Calculations on Ti on Si's site next to a vacancy of N in β-Si3N4 in P63/m (charge +1, on the N site with 3 Si at 1.73 Å) with r²SCAN (remark: such values missed their lab check) yield an initial-state N 1s binding-energy shift from the perfect crystal (one atom 2.2 Å from the defect's centre) of 0.66 eV, an initial-state N 1s binding-energy shift from the perfect crystal (mean over 2 atoms 2.3 Å from the defect's centre) of 0.46 eV, an initial-state N 1s binding-energy shift from the perfect crystal (one atom 2.6 Å from the defect's centre) of 1.27 eV, an initial-state N 1s binding-energy shift from the perfect crystal (mean over 2 atoms 2.9 Å from the defect's centre) of 0.80 eV, an initial-state N 1s binding-energy shift from the perfect crystal (mean over 2 atoms 3.1 Å from the defect's centre) of 0.68 eV and an initial-state N 1s binding-energy shift from the perfect crystal (mean over 2 atoms 3.4 Å from the defect's centre) of 0.71 eV.